Simulation summary

Within RPBE, MgCdSn2O6 (R3) (remark: doubtful: it includes the strain energy of another functional's geometry) is found to have a heat of formation of -1.50 eV atom⁻¹.
a ScTlSe₂(11-20) slab (R-3m, rhombohedral) (3.9 Å thick film) was studied in PET-OMAD-S (machine-learned potential), where its E_surf equals 0.38 J m⁻².
HfNbCN (P-6m2, hexagonal) was studied in DFT-PBEsol, where its electronic DOS in a window of about ±0.4 eV centered on the Fermi energy equals 0.178 states/eV per atom.
The (001) surface of SrSi2 (P4132) (4.9 Å film) was studied in DFT (LDA) (remark: doubtful: it includes the strain energy of another functional's geometry), where its E_surf equals 1.04 J m⁻².
Within DFT-PBE, ordered Ge₀.₅Si₀.₅O₂ (Pc, monoclinic) is found to have an a of 5.109 Å, a b-axis length of 7.164 Å and a c of 5.220 Å.
Within DFT-PBE, Sc substituting for Al in BAlP2 (P3m1) (1 in 9) is found to have an a of 3.504 Å, a c of 6.114 Å, an average distance from the dopant site to its 4 nearest neighbors of 2.425 Å and a relative change in volume per atom of 0.675 %.
An atomically thin sheet of γ-InSe (1L) was studied in PBE+D3(BJ), where its electron effective mass m* equals 0.18 mₑ.
Within DFT-PBE, rutile MoO₂ (P4₂/mnm, tetragonal) is found to have an electronic DOS in a window of about ±0.4 eV centered on the Fermi energy of 0.420 states/eV per atom, a spin polarisation of the electronic states near the Fermi level of 54.80 % and a highest spin magnetic moment among all atomic sites of 1.810 Bohr magnetons.
Within DFT (LDA), a delta′-Ti₂N(001) slab (11.1 Å thick film) is found to have a work function φ of 3.75 eV.
a MgZn₂O₃(11-20) slab (P3m1, trigonal) (8.2 Å thick film) was studied in PBE+D3(BJ) (remark: doubtful: it includes the strain energy of another functional's geometry), where its E_surf equals 1.32 J m⁻².
Within PBE+D3, Na₂BaMgP₂O₈ (P-3, trigonal) (remark: doubtful: it includes the strain energy of another functional's geometry) is found to have a heat of formation of -2.80 eV atom⁻¹.
Within PW91, a sheet of Nb3Br8 (R-3m) (3 layers) is found to have a work function φ of 4.23 eV.
Within DFT-PBEsol, a (001) slab of TiO₂ (thickness ≈ 9 Å, S substituted for the outermost O) is found to have an E_vac − E_CBM of 5.20 eV.
NaNbO₃ (R3c, rhombohedral) was studied in DFT-PBEsol (remark: doubtful: it includes the strain energy of another functional's geometry), where its heat of formation equals -2.58 eV atom⁻¹. Experimentally, NaNbO3 (Pbcm) has a formation enthalpy of -1315.9 kJ/mol, or -2.7277 eV/atom (298 K).
The (010) face of demicheleite-(I) (BiSI) (8.3 Å thick film) was studied in PBE+D3 (remark: doubtful: it includes the strain energy of another functional's geometry), where its E_surf equals 0.47 J m⁻².
K3Zn2HgSb3 (R32) was studied in revPBE+D3(BJ), where its heat of formation equals -0.30 eV atom⁻¹.
a Co₃Si₂(11-20) slab (P-6m2, hexagonal) (7.5 Å thick film) was studied in DFT-PBEsol, where its net magnetization equals 0.36 μB per atom.
D022-TiGa₃ was studied in DFT-PBEsol (remark: doubtful: it includes the strain energy of another functional's geometry), where its heat of formation equals -0.43 eV atom⁻¹.
Within PBE+D3(BJ), a neutral C interstitial in YCI (C2/m) (24-atom cell) is found to have an electronic DOS in a window of about ±0.4 eV centered on the Fermi energy of 0.163 states/eV per atom.
ordered Zr₀.₅Ti₀.₅Si₂ (F222, orthorhombic) was studied in DFT (LDA), where its electronic DOS in a window of about ±0.2 eV centered on the Fermi energy equals 0.349 states/eV per atom.
The (100) surface of GaAl5 (C2/m) (18.1 Å film) was studied in DFT-r2SCAN, where its work function φ equals 4.31 eV.
a KF(001) slab (Fm-3m, cubic) (13.5 Å thick film) was studied in TPSS (remark: doubtful: it includes the strain energy of another functional's geometry), where its E_surf equals 0.15 J m⁻².
Within B3LYP, a neutral missing S atom (site 1 of 6) in ordered Hg₀.₅Cd₀.₅S (Cm, monoclinic) (36-atom simulation cell) is found to have a calculated maximum bandgap in the neighbourhood of the Fermi energy of 2.305 eV and a calculated gap between the highest occupied and lowest unoccupied levels of 2.305 eV.
Within DFT-r2SCAN, a SrCuP(11-20) slab (P6₃/mmc, hexagonal) (6.2 Å thick film) (remark: doubtful: it includes the strain energy of another functional's geometry) is found to have an E_surf of 1.06 J m⁻².